First-principles data

When a Zn atom (bonded to 4 O; 2.43 Å from the defect) at interstitial H (charge +1; as a hydroxyl; nearest metals Zn at 2.4 Å, Ga at 2.5 Å, Zn at 2.6 Å, Zn at 2.6 Å and Zn at 2.8 Å) in amorphous Ga-Zn oxide (Ga:Zn = 1:5) is calculated with LAK on r2SCAN geometries (remark: such values missed their lab check; a learned potential made the glass; includes a lasting rearrangement of the glass), the quadrupole coupling C_Q of ⁶⁷Zn is -23.6 MHz.